Calculated properties

formula & symmetry & system & functional & remark & strain energy per atom [meV atom⁻¹] & axial stress under uniaxial loading (tensile positive) [GPa] \\
\hline
PZT 50/50 & No. 38 & -2% uniaxial strain along [100] & SevenNet-l3i5 (machine-learned potential) & doubtful: it relaxed to a cell whose proportions differ from the given one's by over 8% & 1.550 & -1.476 \\